DFT results

one-shot HSE06 on r2SCAN+rVV10 orbitals and geometries predicts that a free-standing (001) film of 6 cation layers cut from monoclinic (P21/c) ZrO2 (2×1 cell, bare, doped with 1 Hf for Zr per 54 Å² cell, dopants in the second cation layer) (remark: not checked against measurements; the k-mesh can miss a band edge) has an ionization potential (IP) at the face nearest the dopants of 8.87 eV, a far-side ionization potential (IP) of 8.85 eV, an E$_{vac}$ − E$_{CBM}$ at the surface near the dopants of 3.38 eV, a depth of the conduction band minimum below the vacuum level of the far face of 3.36 eV and a calculated band-gap energy (counting any surface states) of 5.49 eV. HSE06 on r2SCAN+rVV10 geometries predicts that a slab model of the orthorhombic Pca21 HfO$_2$ (101) surface (free-standing, 8 cation layers) (polar axis along c, under -1.5% biaxial strain, clean surfaces) (remark: not checked against measurements; it may have no barrier to the lower form; only metastable; the k-mesh can miss a band edge) has an IE (positive polar face) of 4.51 eV, an ionisation energy I of the surface with negative bound charge of 7.53 eV, a χ (P⁺ surface) of 1.44 eV, an electron affinity (negative polarization face) of 4.46 eV and a calculated band-gap energy (counting any surface states) of 3.07 eV.